Calculated properties

Task: estimate the rev-vdW-DF2 result for Hf3SeS4Te in P1, no. 1.
Answer: energy of mixing ΔE_mix (reference states: Hf3Se5Te and Hf3S5Te, both in space group R3) 0.015 meV atom⁻¹